Co2(CO)8(ads) on clean Cu(111), molecularly adsorbed at 1.14 per nm² by r2SCAN+rVV10 (remark: at best metastable, as a reacted form is lower in r2SCAN+rVV10) → E_def,surf 0.21 eV, E_def(adsorbate) 3.25 eV, interaction energy between the deformed adsorbate and the deformed surface -5.09 eV, nonlocal vdW term of the adsorption energy -1.23 eV